Computed values

At the DFT (LDA) level, Mn₂AsBr (space group P3m1, trigonal) (in the Mn₂PBr lattice) shows a computed band gap Eg of 0.00 eV. According to rev-vdW-DF2, GeBi₃SbTe₇ (space group P3m1, trigonal) ((0001) biaxial strain, ε = +2.4%) has a volume of 33.6 Å3/atom. At the rev-vdW-DF2 level, Ge3Bi2Te6 (space group R3m) (+0.8% biaxial strain in the (0001) plane) shows a DOS near EF (about ±0.4 eV) of 0.191 states/eV per atom, an energy relative to the unstrained structure of 0.732 meV per atom and an average of the two in-plane principal stresses (tension taken as positive) of 0.529 GPa. According to DFT-r2SCAN, CdZn3Se2Te2 (space group Pm) (+2.4% biaxial strain in the (001) plane, other dimensions held) (remark: doubtful) has a directionally averaged hole effective mass (harmonic mean) of 0.495 mₑ. At the PBE+D3(BJ) level, Sn₂GeSi (space group P-4m2, tetragonal) ((001) biaxial strain, ε = +0.5%) shows a volume of 28.4 Å3/atom. According to DFT-r2SCAN, YNi₂B₂C (space group I4/mmm, tetragonal) ((110) biaxial strain, ε = +3%) has a DOS near EF (about ±0.2 eV) of 0.474 states/eV per atom. At the DFT-PBEsol level, a 2D sheet of HfS₂ (in-plane strain: +2.25%, biaxial) shows an average nearest-neighbor distance ⟨dNN⟩ of 2.550 angstrom, a vertical height h between the lowest and highest atoms of 2.824 angstrom, a min. Hf–1NN distance of 2.550 angstrom and a distance from Hf to its farthest first-shell neighbor of 2.550 angstrom. At the DFT-PBE level, HfNb₂O₆ (space group C222, orthorhombic) shows a volume of 23.8 Å3/atom.